Computed values

[PBEsol] ScYB4 [#191]: lowest ω_opt(Γ) (< 0 if imaginary) = 217.5 1/cm, e-ph resistivity at 300 K (I ∥ ab) = 10.44 μΩ·cm, ρc (phonon-limited, 300 K) = 12.21 μΩ·cm, dimensionless electron–phonon coupling λel-ph = 0.345, average distance an electron travels between collisions at 300 K = 10.96 nm
[SevenNet-l3i5 (machine-learned potential)] PtMoNbTi [#216]: lowest ω_opt(Γ) (< 0 if imaginary) = 86.76 1/cm